First-principles data

SevenNet-0 (machine-learned potential) run on A7 Sb, +2% biaxial strain parallel to (0001) finished: strain-induced change in total energy = 4.379 meV per atom, half-trace of the in-plane stress tensor (compression negative) = 1.048 GPa
r²SCAN run on GaAlNAs [Pmm2], under uniaxial strain of +0.75% in the [100] direction finished: strain-induced change in total energy = 0.385 meV per atom, σ_uniaxial (tensile > 0) = 1.187 GPa
GFN1-xTB (tight binding) run on B₂NP [R3m], -2.4% biaxial strain parallel to (0001) finished: strain-induced change in total energy = 16.33 meV per atom, half-trace of the in-plane stress tensor (compression negative) = -12.80 GPa
GGA-PBE run on HfZr₂TiO₈ [Pm], -0.5% biaxial strain parallel to (010) finished: strain-induced change in total energy = 0.686 meV per atom, half-trace of the in-plane stress tensor (compression negative) = -1.644 GPa
DFT-LDA run on wurtzite SiGe [P63mc], +3.6% biaxial strain in the (0001) plane, other dimensions held finished: strain-induced change in total energy = 34.30 meV per atom, half-trace of the in-plane stress tensor (compression negative) = 6.808 GPa
PET-OMAD-S (machine-learned potential) run on ReRu3 [P63/mmc], +1.5% biaxial strain in the (10-10) plane finished: strain-induced change in total energy = 11.68 meV per atom, half-trace of the in-plane stress tensor (compression negative) = 8.875 GPa
PW91 run on akimotoite (MgSiO₃), +3% biaxial strain parallel to (0001) finished: strain-induced change in total energy = 25.24 meV per atom, half-trace of the in-plane stress tensor (compression negative) = 14.07 GPa
PET-OMat-S (machine-learned potential) run on RuCoNi₂Si₈ [P2/m], -3% (001) biaxial strain, out-of-plane dimension fixed finished: strain-induced change in total energy = 26.67 meV per atom, half-trace of the in-plane stress tensor (compression negative) = -11.11 GPa
MACE-MPA-0 (machine-learned potential) run on TaMoPt₄Si₆ [Pm], under uniaxial strain of +0.8% in the [001] direction finished: strain-induced change in total energy = 0.669 meV per atom, σ_uniaxial (tensile > 0) = 1.796 GPa
PET-MAD-S 1.6+D3(BJ) (machine-learned potential) run on HfZr₃O₈ [Pmm2], +1.6% (100) biaxial strain, out-of-plane dimension fixed finished: strain-induced change in total energy = 7.128 meV per atom, half-trace of the in-plane stress tensor (compression negative) = 6.050 GPa
PBE+D3 run on BaIn2 [P4/nmm], -4.5% uniaxial strain along [110], other dimensions held finished: strain-induced change in total energy = 12.41 meV per atom, σ_uniaxial (tensile > 0) = -2.790 GPa
rigid-ion Morse (force field) run on Mg₂GeO₄ [P-3m1], +0.5% biaxial strain parallel to (0001) finished: strain-induced change in total energy = 0.358 meV per atom, half-trace of the in-plane stress tensor (compression negative) = 0.982 GPa
SevenNet-0 (machine-learned potential) run on WS₂, freestanding sheet, strained +2% along both in-plane axes finished: strain-induced change in total energy = 12.05 meV per atom, average in-plane stress σ2D (+ tensile, − compressive) = 3.166 N/m
PET-OMat-S (machine-learned potential) run on HfZrMo₂Si₂ [Pmc2₁], +0.8% biaxial strain parallel to (001) finished: strain-induced change in total energy = 2.117 meV per atom, half-trace of the in-plane stress tensor (compression negative) = 2.492 GPa
EAM (force field) run on MgAl [R-3m], +1.5% axial strain along [1-100] at fixed cross-section finished: strain-induced change in total energy = 1.050 meV per atom, σ_uniaxial (tensile > 0) = 1.165 GPa
PET-OMat-S (machine-learned potential) run on ZrTaNbN₃ [Amm2], under uniaxial strain of +1.5% in the [100] direction finished: strain-induced change in total energy = 3.323 meV per atom, σ_uniaxial (tensile > 0) = 6.203 GPa
GGA-PBE run on Sn₂Ge₅Si [P3m1], [11-20]–[1-100] shear strain: +2.25% finished: strain-induced change in total energy = 1.413 meV per atom, τ = 0.816 GPa
PET-MAD-S 1.6+D3(BJ) (machine-learned potential) run on CuC₅N₃H₄S [P2₁], +1% biaxial strain parallel to (001) finished: strain-induced change in total energy = 0.250 meV per atom, half-trace of the in-plane stress tensor (compression negative) = 0.367 GPa
MACE-MPA-0 (machine-learned potential) run on Ge3C [P63mc], +2.25% biaxial strain in the (0001) plane, other dimensions held finished: strain-induced change in total energy = 11.77 meV per atom, half-trace of the in-plane stress tensor (compression negative) = 4.614 GPa
SevenNet-0 (machine-learned potential) run on ThGe₂ [I4₁/amd], -2.25% (001) biaxial strain, out-of-plane dimension fixed finished: strain-induced change in total energy = 13.03 meV per atom, half-trace of the in-plane stress tensor (compression negative) = -4.201 GPa
PET-OMat-S (machine-learned potential) run on Pt₈GeSi₇ [Pm], -2.25% (010) biaxial strain, out-of-plane dimension fixed finished: strain-induced change in total energy = 19.20 meV per atom, half-trace of the in-plane stress tensor (compression negative) = -9.435 GPa
PET-OMat-S+D3(BJ) (machine-learned potential) run on Sb₄S₃Te₃ [C2/m], +2% biaxial strain parallel to (001) finished: strain-induced change in total energy = 3.845 meV per atom, half-trace of the in-plane stress tensor (compression negative) = 0.994 GPa
PBE+D3(BJ) run on Li₄CaN₂ [I4₁/amd], -2.4% biaxial strain parallel to (001) finished: strain-induced change in total energy = 7.725 meV per atom, half-trace of the in-plane stress tensor (compression negative) = -4.259 GPa
PET-MAD-S 1.6 (machine-learned potential) run on Hf₂VPtSi₄ [Pm], under uniaxial strain of +1% in the [100] direction finished: strain-induced change in total energy = 0.867 meV per atom, σ_uniaxial (tensile > 0) = 1.843 GPa
GGA-PBEsol run on MgCd₃Te₄ [Cm], +2.4% (010) biaxial strain, out-of-plane dimension fixed finished: strain-induced change in total energy = 9.886 meV per atom, half-trace of the in-plane stress tensor (compression negative) = 1.981 GPa
rigid-ion Morse (force field) run on MnNi3O4 [P2/m], -1% biaxial strain in the (001) plane finished: strain-induced change in total energy = 2.145 meV per atom, half-trace of the in-plane stress tensor (compression negative) = -3.683 GPa
CHGNet 0.3.0 (machine-learned potential) run on B6P [R-3m], +2% biaxial strain in the (10-10) plane finished: strain-induced change in total energy = 4.158 meV per atom, half-trace of the in-plane stress tensor (compression negative) = 3.490 GPa
MACE-MPA-0 (machine-learned potential) run on Hf₄Zr₃N₇ [R-3m], under uniaxial strain of -0.5% in the [0001] direction finished: strain-induced change in total energy = 0.253 meV per atom, σ_uniaxial (tensile > 0) = -1.368 GPa
PET-OMat-S+D3(BJ) (machine-learned potential) run on MgAl2S4 [Pnma], +0.75% biaxial strain in the (010) plane finished: strain-induced change in total energy = 0.946 meV per atom, half-trace of the in-plane stress tensor (compression negative) = 1.095 GPa
MACE-MPA-0 (machine-learned potential) run on LaYO₃ [P3m1], +2.25% biaxial strain parallel to (10-10) finished: strain-induced change in total energy = 2.062 meV per atom, half-trace of the in-plane stress tensor (compression negative) = 1.222 GPa
PBE+D3(BJ) run on TiSn3S4Se4 [P3m1], +2% uniaxial strain along [0001] finished: strain-induced change in total energy = 0.561 meV per atom, σ_uniaxial (tensile > 0) = 0.585 GPa
GGA-PBE run on Mg2GeSiN4 [Pc], -0.75% uniaxial strain along [001] finished: strain-induced change in total energy = 0.469 meV per atom, σ_uniaxial (tensile > 0) = -1.648 GPa